DFT results

Fe2Co4TlGa [R-3m] was studied in DFT-PBEsol, where its maximum local spin moment equals 2.796 μ_B.
MnCoPtNi [Pmmm] (+1.5% biaxial strain in the (001) plane) was studied in PET-OMat-S (machine-learned potential), where its cell volume per atom equals 12.7 Å^3/atom.
Within DFT-PBE, Mg3ZnO4 [R-3m] is found to have a K0 of 155 GPa.
Within DFT (LDA), Zn6S2SeTe3 [Cm] is found to have a crystallographic density Dx of 5.488 g/cm^3, a mean NN distance of 2.401 Å, an a-axis length of 14.98 Å, a b-axis lattice constant of 4.029 Å, a cell length c of 9.570 Å and a conventional-cell β of 105.9 deg.
magnesium oxide (biaxial ε∥ = +1.5%, (111) plane) was studied in DFT-PBEsol, where its total energy per atom referenced to zero strain equals 4.717 meV per atom and its mean biaxial stress (tension positive) equals 5.589 GPa.
Within DFT-r2SCAN, Ge5SnN8 [Pm] is found to have a calculated Eg^dir of 1.720 eV.
Within rigid-ion Morse (force field), MgZnO2 [I4_1/amd] (uniaxial strain ε = +1% along [100]) is found to have a total energy per atom referenced to zero strain of 0.672 meV per atom and a σ (uniaxial, tension positive) of 2.272 GPa.
Sc2GaN3 [P-3m1] was studied in DFT-PBEsol, where its E_form equals -1.43 eV/atom.